{"compound": "clean (111) surface of copper", "system": "surface Cu atom (bonded to 9 Cu, and to O of the adsorbate; 0.1 Å above the adsorbate-free surface's top heavy atom; one of 4 alike) beside the adsorbed product of the step O2 → O* + O* (O2 dissociates at its O-O bond), coverage = 1.14/nm2", "method": "RPBE ΔSCF on r2SCAN+rVV10 geometries", "remark": "the product may have lower forms", "Cu 2p3/2 core-level binding energy relative to EF (calibrated against one experimental peak) [eV]": 932.41, "ΔEB(Cu 2p3/2) relative to the substrate line [eV]": -0.40}